Calculated properties

1. non-crystalline InGaZnO4 formed by cooling at 270 kelvin per picosecond, Zn atom (neighbours O at 1.93, 2.00 and 2.04 Å; H at 1.69 Å; nearest metal Zn at 2.83 Å; 1.64 Å from the defect) at an O vacancy holding one H (charge +1; as H on metal; the missing O was bonded to 1 In, 1 Ga and 2 Zn; nearest metals Zn at 1.6 Å, In at 2.2 Å, Zn at 2.6 Å, Ga at 3.1 Å and In at 3.4 Å): LAK on r2SCAN geometries (remark: such values missed their lab check; a learned potential made the glass; includes a lasting rearrangement of the glass; the sign means little, as η is near 1) C_Q(⁶⁷Zn) 14.0 MHz, electric field gradient asymmetry parameter 0.96